Computed values

## amorphous In-Ga-Zn-O (In:Ga:Zn = 3:2:1), O atom (neighbours Ga at 1.89 Å (which has 4 O), Ga at 1.93 Å (3 O), Zn at 2.02 Å (5 O), In at 2.35 Å (5 O); 2.51 Å from the defect) at an O vacancy holding one H (charge +1; as H on metal; the missing O was bonded to 2 In, 1 Ga and 1 Zn; nearest metals Ga at 1.9 Å, Zn at 2.1 Å, In at 2.3 Å, In at 2.7 Å and In at 3.2 Å)
DFT (r2SCAN) results
remark: such values missed their lab check; a learned potential made the glass; the sign means little, as η is near 1
¹⁷O quadrupolar coupling constant C_Q: -3.21 MHz
quadrupolar asymmetry parameter η_Q: 0.97

## zircon-type ZrSiO4, La_Zr center, charge 0, spin 1/2, about C1 symmetry, nucleus: La with 8 O at 2.32 to 2.48 Å, part of the defect, 4.87 Å from the atom with the most spin
hybrid DFT (HSE06) results
remark: the defect's images may have set the spin's place
net spin within the atom's Voronoi cell: 0.004 electrons
l = 1 component of the spin population in the atom's PAW sphere: 0.003 electrons

## gas-phase reaction between WO2Cl2 and GeH2 yielding the insertion product WO2(GeH2Cl)Cl
ωB97M-V//ωB97X-D3(BJ) results
remark: this method missed its lab check on activation energies
enthalpy change at 298 K from the separated reactants to the singlet activated complex of step 2 of 2: -121.7 kJ/mol

## Ni3Si [Pm-3m, cubic], Li_Si center, Δμ_i ≤ 0 and vacancy E_f ≥ 0 as the only bounds on the rich limits, no limits from other compounds
DFT (r2SCAN) results
remark: not checked against measurements
solution energy of Li under Ni-rich conditions, relative to bulk Li: 0.23 eV
solution energy of Li under Si-rich conditions, relative to bulk Li: 1.97 eV